Calculated properties

According to DD-RSH-CAM, a Se_Br center in hexagonal cesium cadmium bromide (remark: further charges may be stable) has a transition level above valence band (+3/+1) of 1.27 eV, a transition level below conduction band (+3/+1) of 4.46 eV, a transition level above valence band (+1/0) of 2.42 eV, a transition level below conduction band (+1/0) of 3.31 eV, a transition level above valence band (0/-1) of 2.72 eV and a transition level below conduction band (0/-1) of 3.01 eV.
At the DD-RSH-CAM level, a V_O center in KNa2P3O9 [P-1, #2] (2i position, fractional coordinates 0.26, 0.58, 0.87) (remark: further charges may be stable; From another starting structure this defect rearranged the whole cell, so a lower form exists, its energies are upper limits, and its levels may be wrong) shows a transition level above valence band (+2/0) of 4.16 eV and a transition level below conduction band (+2/0) of 6.20 eV.
According to HSE06 hybrid DFT, a Sr_i center in Sr2Zr7O16 [R-3, #148] has a transition level above valence band (+2/+1) of 4.49 eV and a transition level below conduction band (+2/+1) of 1.18 eV.
According to HSE06 hybrid DFT, an In_Zn center in RbZn2(HPO4)(PO4) [P-1, #2] (2i position, fractional coordinates 0.31, 0.39, 0.89) has a transition level above valence band (+1/-1) of 4.15 eV and a transition level below conduction band (+1/-1) of 1.81 eV.
According to r2SCAN+rVV10 with HSE06 band edges, a Sb_Se center in YSbSe3 [P21/m, #11] (on the 2e position, fractional coordinates 0.42, 0.25, 0.34) has a transition level above valence band (0/-1) of 0.43 eV and a transition level below conduction band (0/-1) of 0.90 eV.
According to r2SCAN+rVV10 with HSE06 band edges, an In_Cd center in Cu2CdGeTeSe3 [Cm, #8] (remark: further charges may be stable) has a transition level above valence band (+1/0) of 0.79 eV and a transition level below conduction band (+1/0) of 0.01 eV.
According to r2SCAN with HSE06 band edges, Sb vacancy in TaRuSb [F-43m] (remark: further charges may be stable) has a transition level above valence band (+1/0) of 0.77 eV, a transition level below conduction band (+1/0) of 0.52 eV, a transition level above valence band (0/-1) of 0.88 eV, a transition level below conduction band (0/-1) of 0.41 eV, a transition level above valence band (-1/-2) of 1.02 eV and a transition level below conduction band (-1/-2) of 0.27 eV.
According to r2SCAN+rVV10 with HSE06 band edges, Ga vacancy in Cu2GaAlTe4 [I-4] (remark: further charges may be stable) has a transition level above valence band (0/-1) of 0.09 eV, a transition level below conduction band (0/-1) of 1.50 eV, a transition level above valence band (-1/-2) of 0.38 eV, a transition level below conduction band (-1/-2) of 1.21 eV, a transition level above valence band (-2/-3) of 0.74 eV and a transition level below conduction band (-2/-3) of 0.85 eV.